Crystal  System  Method  Remark  Final-state Bader charge of Cl, including the core-hole charge [e]  Increase in the adsorbate's Bader electron population with the core hole (an overestimate of the charge transfer)
TiN(111) with a full NH adlayer extending the nitrogen sublattice  Cl atom (in ClH2Si; bonded to Si; accepting 2 H bonds from N) of the adsorbed product of the step N-H* + SiH2Cl2 → N-SiH2Cl* + HCl, adsorbed at a surface density of 1.08 × 10¹⁴ per cm²  r2SCAN on r2SCAN+rVV10 geometries  an idealized termination; the product may have lower forms; the hole is probably overscreened in this small cell  -0.07  0.39